{"formula": "intergranular diffusion of molybdenum along the Σ3(112)[1-10] symmetrical tilt boundary of bcc tungsten", "xc": "RPBE", "remark": "the same calculation in r2SCAN missed its lab check", "migration energy of the Mo–vacancy pair on W sites along [1-10] [eV]": 1.56, "migration energy of the Mo–vacancy pair on W sites along [11-1] [eV]": 1.36}